{"formula": "CaRhB4", "sg": "Cmmm", "xc": "r²SCAN", "elastic constant (C11) [GPa]": 453, "elastic constant (C12) [GPa]": 65.9, "elastic constant (C13) [GPa]": 92.4, "elastic constant (C22) [GPa]": 438, "elastic constant (C23) [GPa]": 94.7, "elastic constant (C33) [GPa]": 364}
{"formula": "Sn2SbO6", "sg": "P42/mnm", "xc": "r²SCAN", "volume [Å³/atom]": 12.6}
{"formula": "La8CoRh2Ir", "sg": "P2/m", "xc": "r²SCAN", "plasma frequency [eV]": 2.54, "rms Fermi velocity [×10⁵ m/s]": 3.13, "resistivity times mean free path [×10⁻¹⁶ Ω m²]": 25.5, "lowest plasma frequency [eV]": 2.46, "highest plasma frequency [eV]": 2.65, "resistivity times mean free path along best axis [×10⁻¹⁶ Ω m²]": 23.9}
{"formula": "ScIn7", "sg": "Fm-3m", "xc": "r²SCAN", "absorption of a small sphere in water (400 to 700 nm) [μm²/μm³]": 7.4, "absorption of a small sphere in water (700 to 1350 nm) [μm²/μm³]": 1.7}
{"formula": "C12H16K2N12O16Zn", "sg": "C2/m", "xc": "r2SCAN+rVV10 shifted to the HSE06 gap", "refractive index at 589 nm (perpendicular to the ab plane)": 1.48, "refractive index at 589 nm (along b)": 1.79, "refractive index at 589 nm (along a)": 1.81}
{"formula": "Y6AuSb2", "sg": "P-62m", "xc": "r2SCAN+rVV10", "log moment slope with log volume": 0.60, "hydrostatic bulk modulus [GPa]": 67.4}
{"formula": "Ca2HfSnN4", "sg": "P2/m", "xc": "r²SCAN", "elastic constant (C11) [GPa]": 310, "elastic constant (C12) [GPa]": 99.6, "elastic constant (C13) [GPa]": 75.0, "elastic constant (C22) [GPa]": 365, "elastic constant (C23) [GPa]": 71.6, "elastic constant (C33) [GPa]": 337}
{"formula": "Mg2Pt9Sn", "sg": "P4/mmm", "xc": "r²SCAN", "interband ε2 (3 eV)": 14, "interband ε2 (5 eV)": 6.7}